PET-OMAD-S (machine-learned potential) run on SrZnPd2Ga in I-4m2 finished: G_Hill = 21.36 GPa, VRH Young's modulus = 58.92 GPa, C11 = 109.1 GPa, C12 = 52.29 GPa, C13 = 75.91 GPa, C33 = 119.6 GPa
r2SCAN+D3(BJ) run on KSc2NbO6 in R3 (remark: doubtful) finished: directional harmonic mean hole mass ⟨1/mh*⟩⁻¹ = 2.001 m₀
vdW-DF2 run on Nb6Pt3Cu2Ni in C2/m finished: N(E) within ~0.4 eV of EF = 0.837 states/eV per atom, ΔH_mix relative to Nb2PtNi (P4/mmm) and Nb2PtCu (P4/mmm) = -0.962 meV atom⁻¹
optB88-vdW run on Zr6PtSi2 in P-62m finished: heat of formation = -0.7 eV/atom